Crystal, System, Method, Remark, Result
bare (10-10) face of GaN, surface Ga atom (bonded to 4 N; 0.8 Å below the surface's top heavy atom; one of 6 alike), r²SCAN ΔSCF on r²SCAN+rVV10 geometries, "its lab check passed, but had no case like this; its calibration, in a metal, may not carry over", vacuum-referenced Ga 2p3/2 core-level binding energy calibrated against one experimental peak 1121.22 eV
bare amorphous InGaZnO4 substrate, "surface Ga atom (bonded to 4 O, and to N of the adsorbate; 1.8 Å below the adsorbate-free surface's top heavy atom) beside intact adsorbed Ti(NMe2)4, coverage 0.86 × 10¹⁴ cm⁻²", HSE06 ΔSCF on r²SCAN+rVV10 geometries, "its lab check passed, but had no case like this; one small patch, and a learned potential made the glass; its calibration, in a metal, may not carry over; at best metastable, as a reacted form is lower", binding energy E_b of the gallium 2p3/2 level with respect to the vacuum level of the surface without adsorbates (calibrated to one measured line) 1122.90 eV
bare GaAs(110), "surface Ga atom (bonded to 3 As, and to Br of the adsorbate; 0.2 Å below the adsorbate-free surface's top heavy atom) beside reacted HBr (split into Br (on Ga) and H (on As)), coverage 0.74 per nm²", r²SCAN ΔSCF on r²SCAN+rVV10 geometries, "its lab check passed, but had no case like this; its calibration, in a metal, may not carry over; other products may be lower", binding energy E_b of the gallium 2p3/2 level with respect to the vacuum level of the surface without adsorbates (calibrated to one measured line) 1121.57 eV
"hydroxylated β-Ga2O3(010), with 5.8 terminal OH and 5.8 bridging OH per nm²", surface Ga atom (bonded to 4 O; 3.4 Å below the surface's top heavy atom; one of 4 alike), PBEsol ΔSCF on r²SCAN+rVV10 geometries, "its lab check passed, but had no case like this; its calibration, in a metal, may not carry over", vacuum-referenced Ga 2p3/2 core-level binding energy calibrated against one experimental peak 1122.46 eV
"bare Si(100), with buckled dimers (p(2×2))", "Ga atom (in C2H6Ga; bonded to 2 C, and to Si of the surface) of reacted GaMe3 (split into C2H6Ga (on Si) and CH3 (on Si)), coverage 0.85 per nm²", PBEsol ΔSCF on r²SCAN+rVV10 geometries, "its lab check passed, but had no case like this; its calibration, in a metal, may not carry over; other products may be lower", binding energy E_b of the gallium 2p3/2 level with respect to the vacuum level of the surface without adsorbates (calibrated to one measured line) 1121.94 eV
α-cristobalite SiO2(101) slab with single (Q3) silanols at a coverage of 4.9 nm⁻², "Ga atom (in Cl3GaHHfO2; bonded to 2 O, and to 2 O of the surface) of the adsorbed product of the step Ga-O-H* + HfCl4 → Ga-O-HfCl3* + HCl (earlier: GaMe3 binds at O-H and loses Me as CH4, then H2O replaces the grafted group's Me with OH, releasing CH4 (twice)), coverage 0.61 × 10¹⁴ cm⁻²", PBEsol ΔSCF on r²SCAN+rVV10 geometries, "its lab check passed, but had no case like this; its calibration, in a metal, may not carry over; the product may have lower forms", binding energy E_b of the gallium 2p3/2 level with respect to the vacuum level of the surface without adsorbates (calibrated to one measured line) 1123.79 eV
"β-Si3N4(0001) (6.0 NH2/nm², 6.0 NH/nm²)", "Ga atom (bonded to 3 C, and to N of the surface) of intact adsorbed GaMe3, coverage 0.67 × 10¹⁴ cm⁻²", HSE06 ΔSCF on r²SCAN+rVV10 geometries, "its lab check passed, but had no case like this; its calibration, in a metal, may not carry over", binding energy E_b of the gallium 2p3/2 level with respect to the vacuum level of the surface without adsorbates (calibrated to one measured line) 1120.03 eV
bare Ru(0001) slab, "Ga atom (in C2H5Ga; bonded to C, and to 3 Ru of the surface) of reacted GaEt3 (split into C2H5Ga (on Ru) and 2 × C2H5 (on Ru)), coverage 0.99 × 10¹⁴ cm⁻²", r²SCAN ΔSCF on r²SCAN+rVV10 geometries, "its lab check passed, but had no case like this; its calibration, in a metal, may not carry over; other products may be lower", Ga 2p3/2 XPS peak position on a Fermi-referenced binding-energy scale calibrated with one measured line 1115.92 eV